Simulation summary

We ran r2SCAN on Cs4KClI4 (space group Immm) (remark: doubtful: the cell and its end members may not have kept one structure) and found that its enthalpy of mixing ΔH_mix from the Immm end members Cs₅ClI₄ and K₅ClI₄ is 8.104 meV atom⁻¹. When Cs2K3ClI4 (space group Immm) is calculated with revTPSS (remark: doubtful: it includes the strain energy of another functional's geometry), the enthalpy of mixing ΔH_mix from the Immm end members Cs₅ClI₄ and K₅ClI₄ is 12.09 meV atom⁻¹.